Computed values

## Co4PtAl5 in P4/mmm, +1.6% biaxial strain in the (001) plane, other dimensions held
SG4 results
density of states within about 0.2 eV of the Fermi energy: 0.430 states/eV per atom
E(ε) − E(0): 7.881 meV per atom
average in-plane normal stress (+ tensile, − compressive): 6.495 GPa

## Sn2BiNbO6 in R3
HSE06+BSE results
E_B of the lowest-lying direct exciton: 0.359 eV
photon energy of the first optically allowed exciton resonance: 2.765 eV
index of refraction at 589 nm (excitons included): 2.775

## Sc4IrAg2Zn in R-3m, at 8 GPa
DFT (r2SCAN) results
V/N: 17.4 Å^3/atom

## Lu2O3 in Cmcm, -3% biaxial strain in the (010) plane
hybrid DFT (HSE06) results
remark: doubtful
photon energy at which the absorption coefficient reaches 10 μm⁻¹: 5.292 eV

## LiNbO3-type O3TiZn, +0.75% shear strain between [0001] and [1-100]
DFT (PBEsol) results
theoretical bandgap: 2.84 eV
experiment: unstrained O3TiZn (R-3): band gap = 3.1 eV

## IrRu4Ag in P3m1
DFT (PBEsol) results
V/N: 14.0 Å^3/atom

## Cr4HfIn3 in P4/mmm
hybrid DFT (HSE06) results
remark: doubtful: it relaxed to a cell whose proportions differ from the given one's by over 8%; without LO-TO splitting
highest-frequency Γ mode without LO–TO splitting: 180 1/cm

## CI2Se4 in Pna21, at 4 GPa
rVV10 results
V/N: 25.8 Å^3/atom

## CuIn5S4Se4 in P-42m
DFT (PBEsol) results
elastic stiffness coefficient c13: 25.75 GPa
elastic stiffness coefficient c33: 46.99 GPa
elastic stiffness coefficient c44: 23.84 GPa
Hill-averaged Poisson ratio: 0.277
polycrystalline P-wave velocity: 3.394 km/s
v_t (polycrystal): 1.884 km/s

## IrO6Sc3 in R-3
DFT (r2SCAN) results
V/N: 11.8 Å^3/atom

## MgSnF6 in P312
hybrid DFT (HSE06) results
cell length a: 5.001 angstrom
c-axis lattice parameter: 4.733 angstrom
ρ_calc: 4.162 g/cm3
average nearest-neighbor distance ⟨d_NN⟩: 1.981 angstrom

## C14H14Cl2N2OZn in P-1
MACE-MPA-0 (machine-learned potential) results
remark: doubtful: it includes the strain energy of another functional's geometry
E_f: -0.31 eV atom⁻¹